At the LDA level, ordered Nb0.5Ta0.5N (space group Pmm2, no. 25) (remark: doubtful: it includes the strain energy of another functional's geometry) shows an energy relative to the P-6m2 order with 25% unlike pairs of -0.708 meV/atom.
At the LDA level, ordered Ta0.5Nb0.5C (space group Ama2, no. 40) (remark: doubtful: it includes the strain energy of another functional's geometry) shows an energy relative to the P-6m2 order with 25% unlike pairs of -0.088 meV/atom.